First-principles data

Q: What does r2SCAN, for the best-conducting or the mean polarisation give for K$_5$Li$_4$Au in P$\bar{3}$m1, trigonal?
A: The lowest plasmon energy (best-conducting or mean polarization) is 3.93 eV.